Simulation summary

compound; space group; system; theory; result
LaB4C4; P-6m2, no. 187; -1.2% isotropic strain within the (0001) plane; MS2; volume 12.6 Å³ per atom
CsCl-type RuAl; -; +0.8% isotropic strain within the (110) plane; LDA; "density of states within about 0.2 eV of the Fermi level 0.764 states/eV per atom; mean Fermi velocity 5.752 10⁵ m/s; energy relative to the unstrained cell 2.229 meV/atom; mean in-plane stress, positive in tension 3.446 GPa"